Computed values

LDA+U run on CaVF4 (I41md), Br-for-F substitution (Br(F)) (next to 1 Ca and 2 V), substituted fraction x = 1/16 finished: M_tot per cell = 12 Bohr magnetons, maximum local spin moment = 2.646 Bohr magnetons
DFT (r2SCAN) run on RhCoNiAl3 (P3m1), In-for-Al substitution (In(Al)) (next to 6 Al, 3 Co, 2 Ni and 3 Rh), x_In = 16.7% (remark: doubtful) finished: M_tot per cell = 2.983 Bohr magnetons
DFT (r2SCAN) run on Sr2CoNbO6 (Fm-3m), neutral antisite Sr on the Nb sublattice (Sr(Nb)), calculated in a cell of 40 atoms finished: M_tot per cell = 9.001 Bohr magnetons, maximum local spin moment = 2.244 Bohr magnetons
r²SCAN+SOC run on murdochite-type Mg6MnO8, Na-for-Mg substitution (Na(Mg)), x_Na = 16.7% finished: M_tot per cell = 2 Bohr magnetons, maximum local spin moment = 2.288 Bohr magnetons, maximum on-site orbital magnetic moment (absolute value) = 0.007 Bohr magnetons
DFT (r2SCAN) run on Cs2SnBr2Cl4 (I4/mmm), Se-for-Br substitution (Se(Br)), substituted fraction x = 1/8 finished: M_tot per cell = 1 Bohr magnetons, maximum local spin moment = 0.518 Bohr magnetons
GAM run on K3MoO3F3 (R3), Cl-for-O substitution (Cl(O)), substituted fraction x = 1/12 finished: M_tot per cell = 1 Bohr magnetons, maximum local spin moment = 0.822 Bohr magnetons
r²SCAN+rVV10 run on ilmenite-type ZnSiO3 (R-3), Pt substituting for Zn, 7.14% Pt finished: M_tot per cell = 2 Bohr magnetons, maximum local spin moment = 1.274 Bohr magnetons
r²SCAN+D3(BJ)-ATM run on K2TiO3 (Cmcm), vanadium-for-Ti substitution, substituted fraction x = 1/6 finished: M_tot per cell = 1 Bohr magnetons, maximum local spin moment = 0.754 Bohr magnetons
MS0 run on zircon-type ScVO4, Ge-for-O substitution (Ge(O)), substituted fraction x = 1/24 finished: M_tot per cell = 2 Bohr magnetons, maximum local spin moment = 0.901 Bohr magnetons
DFT (PBEsol) run on BiAlF6 (R-3), Sn-for-Bi substitution (Sn(Bi)), substituted fraction x = 1/4 finished: M_tot per cell = 1 Bohr magnetons, maximum local spin moment = 0.285 Bohr magnetons
DFT (LDA) run on Pd2OCl2 (I41/amd), neutral Cl vacancy, 30-atom cell (remark: doubtful: the moment doesn't fit the electron count, so bands are partly filled on this k-mesh) finished: M_tot per cell = 0.517 Bohr magnetons, maximum local spin moment = 0.145 Bohr magnetons
optB88-vdW run on NiB2O4 (C2/c), Br-for-O substitution (Br(O)) (site 1 of 2), x_Br = 6.25% (remark: not the ground state) finished: M_tot per cell = 7 Bohr magnetons, maximum local spin moment = 1.597 Bohr magnetons
DFT (PBEsol) run on tetragonal WO3 (P4/ncc), Rh substituting for W, 1 in 8 (remark: doubtful: the moment doesn't fit the electron count, so bands are partly filled on this k-mesh) finished: M_tot per cell = 2.778 Bohr magnetons, maximum local spin moment = 0.897 Bohr magnetons
r²SCAN+rVV10 run on epsilon-InSe, Fe-for-Se substitution (Fe(Se)) (site 1 of 2), x_Fe = 6.25% finished: M_tot per cell = 4 Bohr magnetons, maximum local spin moment = 3.403 Bohr magnetons
vdW-DF-cx run on Sb2AsS2 (C2/m), Mo substituting for Sb (3-fold site), 1 in 12 finished: M_tot per cell = 3 Bohr magnetons, maximum local spin moment = 2.358 Bohr magnetons
rev-vdW-DF2 run on Te4O9 (R-3), Mn-for-Te substitution (Mn(Te)) (4-fold site), substituted fraction x = 1/8 finished: M_tot per cell = 2.999 Bohr magnetons, maximum local spin moment = 2.557 Bohr magnetons
r²SCAN+D3(BJ)-ATM run on Cs2CaH4 (I4/mmm), neutral Ca interstitial, 35-atom cell (remark: doubtful: the moment doesn't fit the electron count, so bands are partly filled on this k-mesh) finished: M_tot per cell = 1.111 Bohr magnetons, maximum local spin moment = 0.146 Bohr magnetons
DFT (r2SCAN) run on chalcopyrite MgSiAs2, Mn-for-Mg substitution (Mn(Mg)), substituted fraction x = 1/10 finished: M_tot per cell = 5 Bohr magnetons, maximum local spin moment = 4.364 Bohr magnetons
r²SCAN+D4 run on Hg2PCl2 (C2/m), Ag-for-Hg substitution (Ag(Hg)) (next to 1 Cl and 1 P), substituted fraction x = 1/12 finished: M_tot per cell = 1 Bohr magnetons, maximum local spin moment = 0.283 Bohr magnetons
DFT (PBEsol) run on Cs2TlTiBr6 (I4/mmm), Cl substituting for Br, 1 in 18 finished: M_tot per cell = 3 Bohr magnetons, maximum local spin moment = 0.875 Bohr magnetons
hybrid DFT (HSE06) run on Ta2Ru3Si2 (R3m), Ni-for-Ru substitution (Ni(Ru)) (site 1 of 3), substituted fraction x = 1/12 (remark: doubtful) finished: M_tot per cell = 0.250 Bohr magnetons, maximum local spin moment = 0.031 Bohr magnetons
hybrid DFT (HSE06) run on ilmenite-type MgTiO3, Cu-for-Ti substitution (Cu(Ti)), x_Cu = 12.5% finished: M_tot per cell = 1 Bohr magnetons
hybrid DFT (HSE06) run on Co2NiCu3Al6 (P1), Li-for-Cu substitution (Li(Cu)) (site 2 of 3), substituted fraction x = 1/9 (remark: doubtful) finished: M_tot per cell = 6.905 Bohr magnetons
DFT (r2SCAN) run on Ba2ZnO3 (C2/c), Fe substituting for Zn, 1 in 4 finished: M_tot per cell = 4 Bohr magnetons, maximum local spin moment = 3.301 Bohr magnetons
DFT (PBEsol) run on stannite Cu2HgSiTe4 (I-42m), Pb substituting for Hg, 1 in 4 (remark: doubtful) finished: M_tot per cell = 0.186 Bohr magnetons, maximum local spin moment = 0.018 Bohr magnetons
HISS run on UV2O6 (P-31m), neutral vanadium vacancy defect (Va(V)), calculated in a cell of 27 atoms finished: M_tot per cell = 7 Bohr magnetons, maximum local spin moment = 1.396 Bohr magnetons
DFT (LDA) run on Ag2FeSiS4 (Pc), Bi substituting for Si, 1 in 4 finished: M_tot per cell = 17 Bohr magnetons, maximum local spin moment = 3.279 Bohr magnetons
TASK run on Sr2ScO3Cl (P4/nmm), neutral Cu interstitial, 28-atom cell finished: M_tot per cell = 0.986 Bohr magnetons, maximum local spin moment = 0.269 Bohr magnetons
DFT (r2SCAN) run on YVO4 (I41/amd), Ni-for-vanadium substitution (Ni(V)), substituted fraction x = 1/8 finished: M_tot per cell = 5 Bohr magnetons, maximum local spin moment = 2.191 Bohr magnetons
optB88-vdW run on Mg2GeSiO6 (P21/c), neutral Ge vacancy defect (Vac(Ge)), calculated in a cell of 40 atoms finished: M_tot per cell = 4.001 Bohr magnetons, maximum local spin moment = 0.448 Bohr magnetons
DFT (PBEsol) run on cubic perovskite RbMnCl3, neutral Mn vacancy defect (Vac(Mn)), calculated in a cell of 40 atoms finished: M_tot per cell = 3 Bohr magnetons, maximum local spin moment = 4.309 Bohr magnetons
DFT (r2SCAN) run on Hf2MnCo3 (R-3m), Ru-for-Co substitution (Ru(Co)), substituted fraction x = 1/12 (remark: doubtful) finished: M_tot per cell = 21.62 Bohr magnetons